According to RPBE on r2SCAN geometries, Ir_i in amorphous Ru₅₀Ti₅₀ (relaxed from the largest voids, mean over sites) (remark: not checked against measurements; a learned potential made the glass) has a heat of solution relative to bulk Ir of -0.90 eV and an E_sol at the saddle point of the easiest hop, referenced to bulk Ir of 0.31 eV.

According to r2SCAN + T-matrix and Boltzmann transport, a lithium interstitial defect in c-boron nitride (charge +1, no free-carrier scattering, 1e20 defects/cm³) (remark: this method missed its lab check on dopants that give free carriers; the defect's scattering is probably a little low) has a lattice thermal conductivity κ_L at 300 K with the defect modeled as a massless force-constant perturbation of 637 W/mK.

According to HSE, an oxygen monovacancy in monoclinic hafnium oxide in P2₁/c (charge -2, spin 1, on the O site with 4 Hf at a mean 2.20 Å, about C1 symmetry, nucleus: O with 3 Hf at 2.02 to 2.12 Å, 3.81 Å from the atom with the most spin) (remark: the ground state is unsure) has a ¹⁷O principal hyperfine coupling constant (smallest in magnitude) of -2.91 MHz, a ¹⁷O principal hyperfine coupling constant (middle by magnitude) of -2.93 MHz, a largest-magnitude principal value of the ¹⁷O hyperfine tensor of -6.46 MHz and a core contribution to the ¹⁷O Fermi contact term of 0.69 MHz.

At the r2SCAN+rVV10 level, HCl-covered hydroxylated α-Al₂O₃(0001) (bridging OH 15.3 nm⁻², HCl 5.8 nm⁻²) (1.37 nm² cell) shows an initial-state mean Bader charge of the surface oxygen atoms that go on to bond 1 added H of -1.49 e, a Q_Bader (mean, after modification) of surface O bonded to 1 added H of -1.42 e, an average initial length of the O–Al back bonds left unbroken by the modification, for surface O atoms that bond to 1 added H of 1.874 angstrom and an average length of the unbroken O–Al back bonds after surface modification, for surface O atoms with 1 added H attached of 1.994 angstrom.

According to HSE06 (relaxed in HSE06), interstitial O in amorphous In-Zn oxide (In:Zn = 1:1) (at a site where it rests at charge 0 as a peroxide ion, with O bonded to Zn at 2.08 Å, In at 2.18 Å, and O bonded to Zn at 1.96 Å, In at 2.19 Å, Zn at 2.36 Å, Fermi level at the conduction band minimum, against ½O2) (remark: a learned potential made the glass; not checked against measurements, and a related check on crystals missed; one site in one model) has a formation energy in charge state 0 of 1.01 eV, a formation energy in charge state -1 of 0.69 eV and a formation energy in charge state -2 of -0.39 eV.

According to transition-state theory on CCSD(T)//PBE0-D3(BJ), the gas-phase reaction AlH2(hmds) → AlH + SiMe3(NHSiMe3) (hmds: bis(trimethylsilyl)amido) (remark: not checked against measurements) has a base-10 logarithm of the high-pressure limiting rate constant (in s⁻¹) at 200 °C of -19.0, a base-10 logarithm of the high-pressure limiting rate constant (in s⁻¹) at 300 °C of -13.3 and a base-10 logarithm of the high-pressure limiting rate constant (in s⁻¹) at 400 °C of -9.3.

At the transition-state theory on r2SCAN+rVV10 level, the reaction [C4H9S]* + MoO2Cl2 → Cl* + [C4H9S]MoO2Cl at a full inhibitor layer of butanethiol (bound by BuSH + OH* → C4H9S* + H2O; 4.1 per nm²) on amorphous MoO₃, OH coverage 4.1 nm⁻² (native MoOx model) (1.46 nm² cell, gas at 10 Pa) (remark: not checked against measurements; no saddle was found; one patch of a glass that a learned potential made; the products lie above the transition state; with estimated vibrations) shows a lg(r_net / s⁻¹) per site, competing pathways excluded, T = 250 °C of -8.8, a lg(r_net / s⁻¹) per site, competing pathways excluded, T = 400 °C of -5.6 and a lg(r_net / s⁻¹) per site, competing pathways excluded, T = 550 °C of -3.5.

According to HISS, a substitutional rhenium impurity at the zirconium site in m-zirconia (net spin 0 μB at charge +3 and 1 μB at charge +2) (remark: the host also self-traps holes; such barriers missed their lab check, and real ones can be far lower) has a classical hole capture barrier at charge +2 from the configuration coordinate diagram of 0.15 eV and a hole capture barrier from Marcus theory (initial charge state +2) of 0.11 eV.

According to harmonic transition-state theory on RPBE//rev-vdW-DF2, the decomposition of adsorbed SiCl₃OC(CH₃)(CHC(CH₃)(O)) to adsorbed acetylacetonate and adsorbed SiCl₃ on the silicon-terminated (011) surface of PtSi (indexed with b < a < c) (acac: acetylacetonate) (remark: only an estimate, as no saddle converged) has a lg(k_rev/s⁻¹) at 300 °C, site-normalised, unit coverages of -3.7 and a common logarithm of the reaction probability per molecule striking the surface from the gas at 300 °C of -9.3.

At the a collision-limit estimate on r2SCAN-D4//PBE0-D3(BJ) level, the gas-phase reaction Co(acac)(C4H6) → Co(C4H6) + acac (C4H6: butadiene, acac: acetylacetonato) (remark: not checked against measurements; a ground state's spin is unsure) shows a log10 of the upper limit to the high-pressure-limit rate constant (s⁻¹) at 200 °C of -27.7, a log10 of the upper limit to the high-pressure-limit rate constant (s⁻¹) at 300 °C of -19.2 and a log10 of the upper limit to the high-pressure-limit rate constant (s⁻¹) at 400 °C of -13.3.

According to rev-vdW-DF2, the reaction AlH(EtCp)* → Al(EtCp)* + H* on Al-terminated RuAl(100) has an aluminum-hydrogen distance in the activated complex (bond being broken) of 2.58 angstrom, a magnitude of the imaginary frequency at the transition state in the rigid-slab approximation of 72 cm⁻¹, a net Bader charge of the adsorbate at the transition state of -0.85 e and a ZPVE correction to the forward barrier height of -0.04 eV.

At the HSE06 on r2SCAN geometries level, a Zn atom (bonded to 4 O; 2.60 Å from the defect) at interstitial H (charge -1; as a hydroxyl; nearest metals Zn at 2.6 Å, In at 2.7 Å, In at 2.8 Å, Zn at 2.9 Å and Zn at 2.9 Å) in amorphous In-Zn oxide (In:Zn = 1:3) (remark: such values missed their lab check; a learned potential made the glass; it may ionize in a larger cell; metals trap two of the electrons, and in HSE06 such forms are almost never as stable as charge +1) shows a ⁶⁷Zn NMR quadrupolar coupling parameter C_Q of 10.4 MHz.

According to r2SCAN+rVV10, a surface Ru atom (bonded to 9 Ru, and to N of the adsorbate; 1.2 Å below the adsorbate-free surface's top heavy atom) beside the adsorbed product of the step N2H4 → NHNH2* + H* (N2H4 dissociates at a bond to H) on Ru(0001)-(2×2) with 0.25 ML of O in hcp sites (coverage 0.99 per nm²) (remark: the product may have lower forms) has a shortest Ru–Ru bond length of 2.57 angstrom, a Ru-Ru bond length (max) of 2.72 angstrom and a Ru(surface)-N(adsorbate) bond distance of 2.19 angstrom.

According to HSE06-D3//r2SCAN+rVV10, CH₂ on clean Ge(100)-p(2×2) with buckled dimers (coverage 0.78 per nm², reacted: its C on 2 Ge, inserted into a surface bond, and in the surface 1 Ge-Ge bond opened) (remark: the same calculation in r2SCAN+rVV10 missed its lab check; other products may be lower) has a reactive chemisorption energy, gas-phase reference (negative = exothermic) of -4.18 eV.

At the rev-vdW-DF2//r2SCAN+rVV10 level, the reaction H* + H* → H2(g) (recombinative desorption) at the two atoms of one dimer (Si-H and Si-H) on H-covered Ge(001)-2×1, with its top layer of Si (2.56 nm² cell) (remark: r2SCAN+rVV10 missed its lab check on barriers) shows an activation energy of 2.42 eV and a reverse barrier from the adsorbed products of 0.63 eV.

According to GGA-PBEsol, NaCl-type MgO with 1 Be substituted for Mg per 16 formula units ((111) film at 0% biaxial strain, space group R3m, pseudocubic axes a ≤ b ≤ c) (remark: not checked against measurements; includes local shifts around the defects) has an average polar displacement of Mg along a of 0.017 angstrom, an average polar shift of Mg in the b direction of 0.017 angstrom, an avg. Mg polar shift ∥ c of 0.017 angstrom and an ionic dipole moment per unit volume from formal charges of 11.0 μC cm⁻².

According to rev-vdW-DF2, the dissociation step Mo(NH₂)I₂(ad) → MoI₂(ad) + NH₂(ad) on β-Mo₂N(001) with mixed Mo/N termination (remark: the program warned about an electronic state; the barrier may be far too high, as the path may not begin at the reactant's lowest pose) has a molybdenum-nitrogen distance in the activated complex (bond being broken) of 3.16 angstrom, a magnitude of the imaginary frequency at the transition state in the rigid-slab approximation of 135 cm⁻¹, a net Bader charge of the adsorbate at the transition state of -0.88 e and a ZPVE correction to the forward barrier height of -0.05 eV.

According to r2SCAN ΔSCF on r2SCAN+rVV10 geometries, a C atom (bonded to 2 O and C, and to N of the surface) of intact adsorbed acetic acid on clean (10-10) surface of GaN (coverage 1.01 per nm²) (remark: not checked against measurements; at best metastable, as a reacted form is lower) has a C 1s XPS chemical shift referenced to the C atom bonded to C and 2 O in the free AcOH molecule of -2.63 eV, an initial-state C 1s binding energy shift with respect to C bound to 2 O and another C in gaseous AcOH of -0.16 eV and a ΔBE_final-state(C 1s) vs. C bonded to 2 O and C in AcOH(g) of -2.47 eV.

According to ωB97M-V/SMD//B3LYP-D4 with 12 explicit outer waters, the reaction [Ga(H₂O)₆]³⁺ + C₂O₄²⁻ ⇌ [Ga(C₂O₄)(H₂O)₄]⁺ + 2 H₂O in aqueous solution (ligand, in any protonation state: oxalate) (remark: this method missed its lab check; the method's mean absolute error on like measurements is 1.8 log units) has a log10 of the complex formation constant at 25 °C of 11.5 and a standard reaction free energy ΔG° at 25 °C of -65.6 kJ/mol.

At the r²SCAN level, W solute at the Σ9(114)[1-10] STGB in bcc Mo (substituting for Mo 2.9 Å from the boundary plane, one solute atom per 0.84 nm²) (remark: this method missed its lab check) shows an impurity segregation energy with respect to the substitutional position in bulk Mo (negative = attractive) of 0.01 eV.

According to r²SCAN, a substitutional phosphorus impurity at the silicon site in beta-silicon carbide (3C polytype, charge +1, Td symmetry) has an average P–C bond length over 4 bonds to the defect P of 1.823 angstrom and a net spin magnetic moment of 0 Bohr magnetons.

According to HSE06 (relaxed in HSE06), substitutional F at the O site in a-InGaZnO with In:Ga:Zn = 1:1:4 (at an O site originally bonded to Zn at 1.99 Å, Zn at 2.03 Å, Zn at 2.04 Å, Zn at 2.09 Å) (remark: a learned potential made the glass; not checked against measurements; one site in one model) has a transition level ε(+/-) measured down from the CBM of -0.68 eV.

At the HSE06-D3(BJ)//r2SCAN+rVV10 level, the reaction MoCl5 → MoCl4* + Cl* on Cu₂O(100) with 5.6 bridging OH/nm² (model of native copper oxide) (1.43 nm² cell) (remark: r2SCAN+rVV10 missed its lab check on barriers; a lower path may exist; a spin crossing wasn't calculated) shows an apparent barrier (transition state vs. separated reactants) of -2.10 eV.

At the RPBE level, a Ni cluster of 2 atoms on θ-TaN(0001) with the next N layer fully replaced by NH (lowest form found, unreacted with the surface) (remark: the same calculation in r2SCAN+rVV10 missed its lab check; rests on an intact structure that is metastable against reacting with the surface; an idealized termination) shows an E_b = [n E_adatom/slab − E_cluster/slab − (n − 1) E_slab]/n of 0.09 eV, a single-atom removal energy, referenced to an isolated adatom on the surface of 0.17 eV, a formation energy per metal atom (reference: bulk metal) of 2.32 eV and a cluster binding energy per atom with respect to atoms in vacuum (> 0 if bound) of 1.81 eV.